Computed values

- diamond-cubic Ge [Fd-3m], Mn on Ge's site, at the measured lattice, charge -1, spin 2, about Cs symmetry, nucleus: Ge with 4 Ge at 2.43 to 2.46 Å, 4.02 Å from the atom with the most spin, mean of 2 alike: PBEsol on HSE06 geometries (remark: the isotropic part lacks core polarization) isotropic ⁷³Ge hyperfine coupling a -4.28 MHz, axial ⁷³Ge hyperfine coupling b (A∥ = a + 2b) -0.18 MHz